{"compound": "hydroxylated m-HfO2(-111) with 2.3 terminal and 2.3 bridging OH groups per nm²", "system": "band of the antisymmetric Hf-O stretch of O bonded to three Hf (mixed with the antisymmetric Hf-O stretch of O bonded to two Hf; skeletal bend at Hf bonded to seven O; one mode per cell) at the reacting site after the step (O)2HfCl2* + H2O → (O)2HfCl(OH)* + HCl (earlier: HfCl4 binds at O-H and loses Cl as HCl, then the grafted group loses Cl as HCl to another O-H), 1.3 nm² cell", "method": "r2SCAN+rVV10", "remark": "the product may have lower forms", "average bond length for the stretching mode [Å]": 1.951, "Cartesian interatomic force constant along the bond [eV/Å²]": 19.3, "band composition (share of the assigned motion) [%]": 37}
{"compound": "initially bare GaAs(110), after adsorbing 17.7 Cl per nm²", "system": "1.35 nm² cell", "method": "r2SCAN+rVV10", "remark": "a rebuilt layer, which a real surface needn't reach", "pre-modification mean Bader charge, lifted surface Ga bonded to 4 added Cl [e]": 0.69, "mean q_Bader(Ga) after modification, lifted surface Ga bonded to 4 added Cl atoms [e]": 1.65}
{"compound": "CF2 on hydroxylated MgO(111) with a bridging-OH density of 13.1 per nm²", "system": "coverage 1.09 per nm², intact", "method": "HSE06-D3//r2SCAN+rVV10", "remark": "not checked against measurements; at best metastable, as a reacted form is lower in r2SCAN+rVV10", "adsorption energy E_ads (negative = exothermic) [eV]": -0.77}
{"compound": "two-layer stack of CdI2-type ZnCl2 atop PtS2 in antiparallel AbC BaC order", "system": "sites lettered from the bottom, anions in capitals, strained to a common lattice", "method": "rev-vdW-DF2", "remark": "not checked against measurements", "total energy relative to the AbC AcB stacking [meV per unit cell]": 0.58, "interlayer gap Δz between the interfacial atomic planes [Å]": 3.071, "electrostatic potential offset between vacuum plateaus (top minus bottom) [mV]": 133.2, "interlayer shear mode of rigid layers [cm-1]": 16.2, "out-of-plane rigid-layer mode frequency [cm-1]": 32.4}
{"compound": "interstitial F in amorphous In-Zn oxide (In:Zn = 1:3)", "system": "mean over sites", "method": "HSE06 + transition-state theory with r2SCAN prefactors", "remark": "a learned potential made the glass; not checked against measurements; a lower hop is often missed; one hop doesn't show how mobile it is", "log10 of the lowest-barrier hop rate per second, charge -1, F moving to another site, at 100 °C": 1.9, "log10 of the lowest-barrier hop rate per second, charge -1, F moving to another site, at 250 °C": 5.0, "log10 of the lowest-barrier hop rate per second, charge -1, F moving to another site, at 400 °C": 6.7}
{"compound": "SiH2Cl2* ⟶ SiH2Cl* + Cl* on a 8.9 nm⁻² Cl-precovered, Si-terminated Mo3Si(110) surface", "system": "1.35 nm² cell", "method": "harmonic transition-state theory on RPBE//rev-vdW-DF2", "remark": "the layer rearranges into a higher form than its reference, and a lower one may exist; DFT didn't follow the whole path", "log₁₀(k_−1/s⁻¹), reverse step, per site with θ = 1 for each reacting adsorbate, T = 300 °C": 5.4, "log10 of the unblocked reaction probability per gas-surface encounter at 300 °C (no blocking by the layer)": -43.6}
{"compound": "interstitial Rh in borosilicate glass at 4 B : 15 Si", "system": "Fermi level at mid-gap", "method": "r2SCAN", "remark": "not checked against measurements; the glass is a bond-switching model", "q of the most stable charge state [e]": 1}
{"compound": "the gas-phase protolysis GeClF3 + HF → GeF4 + HCl", "method": "ωB97X-D3(BJ)", "distance between the newly bonded Ge and F atoms in the first product [Å]": 1.70, "Mayer's bond order for the new germanium-fluorine bond in the first-listed product": 1.07, "Hirshfeld charge of Ge in the first product [e]": 0.77, "length of the new hydrogen–chlorine bond in the second reaction product [Å]": 1.28, "BO_Mayer(H–Cl) of the new bond in product 2": 0.99}